Calculated properties

HfZr3O8 (space group Pm) was studied in r2SCANh (remark: doubtful: it includes the strain energy of another functional's geometry), where its energy of mixing from HfO2 and ZrO2 in the Pnma structure equals 0.834 meV/atom. HfZrO₄ (space group Pmn2₁, #31) was studied in WC (remark: doubtful: it includes the strain energy of another functional's geometry), where its energy of mixing from HfO2 and ZrO2 in the Pnma structure equals -0.327 meV/atom.